Computed values

bare a-InGaZnO4, recoil ejection of Zn from the surface, PKA: Zn with 3 Zn–O bonds to the surface, depth from topmost atom: 1.55 Å, direction: outward normal, cell: 1.16 nm², temperature: 0 K | PBEsol on r2SCAN geometries (remark: not checked against measurements; a learned potential made the glass) | frozen-atom removal energy (to take neutral Zn far away with every atom frozen): 6.81 eV
m-HfO2(-111) fluorinated to 18.3 F atoms/nm², recoil ejection of HfF from the surface, HfF with its bridging ligands kicked collectively along the outward normal, 3 Hf–O + 3 Hf–F + 1 F–Hf bonds to the surface, Hf depth 2.23 Å below the top atom, cell area 1.31 nm², 0 K | HSE06 on r2SCAN geometries (remark: not checked against measurements) | frozen-atom removal energy (to take neutral HfF far away with every atom frozen): 19.04 eV
bare p(2×2) buckled-dimer (100) surface of germanium modified by adding 6.3 fluorine atoms per square nanometer, recoil ejection of F from the surface, outward normal impulse on an outermost fluorine atom bound to 1 surface germanium atom, 1.28 nm² simulation cell at 0 K | HSE06 on r2SCAN geometries (remark: the same calculation in r2SCAN missed its lab check on differences between elements' cohesive energies) | frozen-atom removal energy (to take neutral F far away with every atom frozen): 4.50 eV
GaN(0001) with 75% of a monolayer of F, counted per top Ga atom, recoil ejection of Ga from the surface, Ga kicked along the outward surface normal, bonded by 3 Ga-N and 2 Ga-F bonds, 1.78 Å beneath the topmost atom, 1.05 nm² supercell, T = 0 K | HSE06 on r2SCAN geometries (remark: not checked against measurements) | frozen-atom removal energy (to take neutral Ga far away with every atom frozen): 10.69 eV
H-capped Si(110) (one H per top Si) after extra H uptake of 9.6 per nm², recoil ejection of H from the surface, outward normal impulse on an outermost hydrogen atom bound to 1 surface silicon atom, 1.25 nm² simulation cell at 0 K | PBEsol on r2SCAN geometries (remark: the same calculation in r2SCAN missed its lab check on differences between elements' cohesive energies) | frozen-atom removal energy (to take neutral H far away with every atom frozen): 3.77 eV
initially bare TiN(100), then modified (N replaced by O: 1.4 per nm²), recoil ejection of O from the surface, kick along the outward normal to the O atom, which has 5 O-Ti bonds to the surface and lies 0.14 Å below the highest atom, 0.71 nm² cell at 0 K | r2SCAN meta-GGA (remark: not checked against measurements) | frozen-atom removal energy (to take neutral O far away with every atom frozen): 7.98 eV
initially clean Al(111) with 7.3 F atoms added per nm², recoil ejection of AlF from the surface, kick along the outward normal to the group AlF as a whole with ligands that it shared with its neighbours, which has 7 Al-Al and 1 F-Al bonds to the surface and whose Al lies 4.69 Å below the highest atom, 0.83 nm² cell at 0 K | PBEsol on r2SCAN geometries (remark: the same calculation in r2SCAN missed its lab check on differences between elements' cohesive energies) | frozen-atom removal energy (to take neutral AlF far away with every atom frozen): 3.96 eV
low-cristobalite SiO2(101) with F at 4.9 per nm² and 1.2 per nm² of added HF, recoil ejection of H2O from the surface, outward-normal kick to the whole H2O, not covalently bound, O 0.46 Å below the topmost atom, 1.63 nm² surface cell at 0 K | r2SCAN+rVV10 on r2SCAN geometries (remark: not checked against measurements) | frozen-atom removal energy (to take neutral H2O far away with every atom frozen): 0.36 eV